Calculated properties

## ordered Ge0.25Si0.75 (P-4m2), rhodium at the silicon position (RhSi), at the 1c position of the ordered alloy, a site surrounded by 4 Si at 2.36 Å on average, with chemical potentials set to their elemental values
rev-vdW-DF2 with HSE06 band edges results
remark: not checked against measurements
E_form (EF at midgap): 0.42 eV
ground-state defect charge for EF − EV = Eg/2: 1 e

## 4H-SiC, tantalum in an interstitial position (Ta(i)), 4H host, defect charge +1
DFT-r2SCAN results
remark: such values missed their lab check
initial-state C 1s BE shift vs. pristine bulk (one atom, 2.1 Å from defect center): 0.54 eV
initial-state C 1s BE shift vs. the perfect crystal (avg. of 2 atoms, 2.2 Å from defect center): 0.98 eV
initial-state C 1s BE shift vs. the perfect crystal (avg. of 2 atoms, 2.4 Å from defect center): 1.10 eV
initial-state C 1s BE shift vs. pristine bulk (one atom, 2.5 Å from defect center): 1.08 eV
initial-state C 1s BE shift vs. pristine bulk (one atom, 3.6 Å from defect center): 0.42 eV
initial-state C 1s BE shift vs. pristine bulk (one atom, 3.9 Å from defect center): 0.58 eV

## gas-phase dissociative electron attachment e⁻ + Zr(CH2SiMe3)Cl3 → ZrCl3 + CH2SiMe3⁻
r²SCAN-D4//ωB97X-D3(BJ) results
remark: not checked against measurements
Eth (thermochemical, 0 K): 2.33 eV

## gas-phase dissociative ionization e⁻ + ZnMe → Zn⁺ + CH3 + 2 e⁻
B2GP-PLYP-D3(BJ)//ωB97X-D3(BJ) results
remark: not checked against measurements
Eth (thermochemical, 0 K): 9.90 eV

## bare RuAl(110), O atom (bonded to C, and to Al of the surface) of intact adsorbed COS, coverage 1.00 per nm²
r²SCAN ΔSCF on r²SCAN+rVV10 geometries results
remark: not checked against measurements; at best metastable, as a reacted form is lower
O 1s CLS vs. C-bonded O in gas-phase COS (WF of the adsorbate-free surface added): -5.33 eV
initial-state O 1s chemical shift referenced to C-bonded O in the free COS molecule, after adding the surface's pre-adsorption work function: -1.43 eV
final-state term of ΔBE(O 1s) vs. O bonded to C in gas-phase COS, after adding the work function Φ of the adsorbate-free surface: -3.90 eV

## reaction Si2H5Cl(g) → SiH2ClSiH2(g) + H(g), parent molecule: chlorodisilane
r²SCAN-D4//ωB97X-D3(BJ) results
remark: not checked against measurements
BDE(0 K): 3.57 eV

## amorphous In-Zn-O with In:Zn = 1:2, O atom (bonded to 1 In and 2 Zn; 2.89 Å from the defect) at interstitial H (charge -1; as H on metal; nearest metals Zn at 1.7 Å, Zn at 1.8 Å, In at 2.1 Å, Zn at 3.1 Å and Zn at 3.7 Å)
DFT-r2SCAN results
remark: such values missed their lab check; a learned potential made the glass; usually not the lowest form at this charge
¹⁷O QCC (C_Q): 2.56 MHz
EFG tensor asymmetry: 0.64

## gaseous SiMe2(OEt)⁻, singlet, anion of: ethoxodimethylsilicon
ωB97X-D3(BJ) results
E_ZPE: 3.880 eV

## bare Ru(0001) versus amorphous Al2O3 with 7.2 OH per nm², initial uptake of bis(ethylcyclopentadienyl)ruthenium after the inhibitor butylphosphonic acid (100 Pa; a full layer wherever it stays), precursor at 10 Pa
transition-state theory on r²SCAN+rVV10 (no better than guessing on published processes) results
remark: this method missed its lab check on sticking probabilities; first steps on ideal surfaces, not a film's selectivity; one patch of a glass that a learned potential made; the slab has a lower form; this approach missed its lab check on selectivity; uptake on Ru(0001) may be too low
base-10 logarithm of the uptake rate on Ru(0001) relative to Al2O3 at 150 °C: -43.3

## gas-phase reaction ZrCpI3 → ZrCpI2 + I
a collision-limit estimate on ωB97M(2)//PBE0-D3(BJ) results
remark: not checked against measurements
log₁₀ of the upper-bound high-pressure-limit rate coefficient in s⁻¹ at 200 °C: -18.3
log₁₀ of the upper-bound high-pressure-limit rate coefficient in s⁻¹ at 300 °C: -12.2
log₁₀ of the upper-bound high-pressure-limit rate coefficient in s⁻¹ at 400 °C: -7.9

## a-InGaZnO (In:Ga:Zn = 3:2:1), In atom (neighbours O at 2.10, 2.11, 2.12, 2.14 and 2.23 Å; nearest metal Ga at 3.05 Å; 2.47 Å from the defect) at interstitial H (charge 0; as H on metal; nearest metals Ga at 1.9 Å, In at 2.4 Å, In at 2.5 Å, In at 2.6 Å and Ga at 2.9 Å)
DFT-r2SCAN results
remark: a learned potential made the glass; this form is never the stable one in HSE06
site-projected s spin magnetisation (PAW sphere): -0.005 electrons
np↑ − np↓ within the atomic PAW sphere: -0.004 electrons
nd↑ − nd↓ in the atom's PAW sphere: 0.001 electrons

## Al on W's site in amorphous W2C, mean over sites
PBEsol on r²SCAN geometries results
remark: not checked against measurements; a learned potential made the glass
energy of substitution with Al and W chemical potentials taken from the bulk elements: 0.04 eV

## bare Ru(0001), surface Ru atom (bonded to 9 Ru, and to O of the adsorbate; level with the adsorbate-free surface's top heavy atom) beside intact adsorbed tBuCOOH, coverage 0.99 per nm²
r²SCAN ΔSCF on r²SCAN+rVV10 geometries results
remark: its lab check passed, but had no case like this
Ru 3d5/2 binding energy (referenced to the Fermi level, calibrated to one measured line): 279.87 eV
XPS chemical shift of Ru 3d5/2 from the substrate component: -0.12 eV
Ru 3d5/2 core-level shift excluding final-state screening, relative to the same line of the substrate: -0.07 eV
final-state relaxation term in BE(Ru 3d5/2) − BE(substrate Ru 3d5/2): -0.05 eV

## AgLi2Ge (R-3m), after r2SCAN structural relaxation
DFT-PBEsol results
(ρ₀λ)_a, constant mean free path: 17.0 ×10⁻¹⁶ Ω m²
ρλ along the c axis at constant λ: 66.2 ×10⁻¹⁶ Ω m²
ρλ (constant λ, from direction-averaged σ): 22.6 ×10⁻¹⁶ Ω m²

## diamond cubic Si (Fd-3m), gold–hydrogen defect pair (Au(Si)–H(i)), charge +1, spin 1/2, about C1 symmetry, nucleus: Si with 4 Si at 2.34 to 2.36 Å, 6.05 Å from the atom with the most spin
DFT-HSE06 results
remark: the isotropic part lacks core polarization
weakest principal silicon-29 hyperfine coupling: -10.5 MHz
middle principal silicon-29 HFC value by magnitude: -11.3 MHz
²⁹Si A-tensor eigenvalue of greatest magnitude: -25.4 MHz

## aqueous cleavage of the Si-O bond of Si(CH2Cl)(OH)2-OSiH3 (a cluster model of a low-k film or a silane's monolayer) by OH⁻, extra explicit waters: 3, etchant: 1 M, mechanism: associative
DLPNO-CCSD(T)/CBS//B3LYP-D4 plus ωB97M-V/SMD solvation results
remark: this method missed its lab check; the change with temperature is unreliable
decadic logarithm of the Eyring–Polanyi rate per bond in s⁻¹ at 80 °C with etchant at 1 mol dm⁻³: 4.5